Computed values

* Ge (110) covered by Cu: r2SCAN with HSE06 band edges Φ<sub>Bn</sub> 0.564 eV, Φ<sub>Bp</sub> 0.0882 eV; vs expt.: Cu on Ge: Schottky barrier for electrons = 0.5 eV
* rhombohedral MgCO<sub>3</sub> (10-14) covered by cubic Ta (100): r2SCAN+rVV10 with HSE06 band edges (remark: this method failed a lab check: a barrier's change between two metals on one substrate) Φ<sub>Bn</sub> 1.42 eV, Φ<sub>Bp</sub> 5.73 eV
* AlGaAs<sub>2</sub> (110) covered by ZrC: r2SCAN with HSE06 band edges (remark: this method failed a lab check: a barrier's change between two contacts on one III–V crystal; this method failed a lab check: a barrier's change between two nitrides or other such compounds on Si or Ge) Φ<sub>Bn</sub> 0.622 eV, Φ<sub>Bp</sub> 1.12 eV
* monolayer InSe on NbC(100): r2SCAN+rVV10 with HSE06 band edges (remark: this method failed a lab check: a barrier's change between two contacts, against spectra) Φ<sub>Bn</sub> -0.0138 eV, Φ<sub>Bp</sub> 2.43 eV
* hexagonal BN (0001) covered by cubic NdPt<sub>2</sub> (111): r2SCAN+rVV10 with HSE06 band edges (remark: this method failed a lab check: a barrier's change between two metals on one substrate; 4f levels left out) Φ<sub>Bn</sub> 1.93 eV, Φ<sub>Bp</sub> 3.59 eV
* P63/mmc Ti2AlN(0001) on P212121 Ag2SiO3(010): r2SCAN+rVV10 with HSE06 band edges (remark: this method failed a lab check: a barrier's change between two metals on one substrate) Φ<sub>Bn</sub> 0.373 eV, Φ<sub>Bp</sub> 1.65 eV
* hexagonal MoSe<sub>2</sub> (0001) covered by tetragonal NbRu (110): r2SCAN+rVV10 with HSE06 band edges (remark: this method failed a lab check: a barrier's change between two metals on one substrate) Φ<sub>Bn</sub> 0.610 eV, Φ<sub>Bp</sub> 0.792 eV
* tetragonal PrSF (001) covered by tetragonal YB<sub>4</sub> (110): r2SCAN+rVV10 with HSE06 band edges (remark: this method failed a lab check: a barrier's change between two metals on one substrate; 4f levels left out) Φ<sub>Bn</sub> -0.195 eV, Φ<sub>Bp</sub> 2.27 eV
* Sn (100)/Zr-terminated orthorhombic perovskite-structured CaZrO<sub>3</sub> (010) interface: r2SCAN+rVV10 with HSE06 band edges Φ<sub>Bn</sub> 1.93 eV
* rhombohedral MgPSe<sub>3</sub> (0001) covered by tetragonal Ni<sub>3</sub>P (110): r2SCAN+rVV10 with HSE06 band edges (remark: this method failed a lab check: a barrier's change between two metals on one substrate) Φ<sub>Bn</sub> 1.04 eV, Φ<sub>Bp</sub> 1.97 eV
* cubic ZnTe (110) covered by cubic Au (111): r2SCAN+rVV10 with HSE06 band edges (remark: this method failed a lab check: a barrier's change between two metals on one substrate) Φ<sub>Bn</sub> 1.24 eV, Φ<sub>Bp</sub> 0.792 eV; vs expt.: Au on ZnTe: Schottky barrier for holes = 0.65 eV (p-type)
* P63/mmc Zr(10-10) on Pna21 CdP2(010), fit 2: r2SCAN+rVV10 with HSE06 band edges (remark: this method failed a lab check: a barrier's change between two metals on one substrate) Φ<sub>Bn</sub> 0.828 eV, Φ<sub>Bp</sub> 1.29 eV